Formula, Space group, Theory, Remark, Alloy formation enthalpy from the Cm parent compounds Nb2Sn3S7Se3 and Ta2Sn3S7Se3 [meV per atom]
TaNbSn3S7Se3, "Cm, #8", LDA, doubtful: it includes the strain energy of another functional's geometry, -1.037